Simulation summary

transition-state theory on r²SCAN+rVV10 (no better than guessing on published processes) gives the initial uptake of MoCl5 after the inhibitor tris(dimethylamino)(methyl)silane (100 Pa; a layer with a one-molecule gap in each cell wherever it stays) on clean Mo(110) vs. amorphous SiO$_{2}$ with 4.1 OH/nm² (precursor pressure of 10 Pa) (remark: this method missed its lab check on sticking probabilities; first steps on ideal surfaces, not a film's selectivity; one patch of a glass that a learned potential made; the slab has a lower form; this approach missed its lab check on selectivity; uptake on Mo(110) may be too high; uptake on SiO2 is rough) a log10 of the uptake rate on Mo(110) over that on SiO2 (250 °C) of 0.8 and a log10 of the uptake rate on Mo(110) over that on SiO2 (400 °C) of 1.7.